| Crystal | Symmetry | Method | Result |
|---|---|---|---|
| Sc$_{4}$Rh$_{3}$Au | P4/mmm | r2SCAN | cell volume per atom 17.3 Å³/atom |
| Zr$_{2}$Ni$_{2}$Sn | P4/mbm | r2SCAN | Fermi-level density of states 0.46 per eV per atom |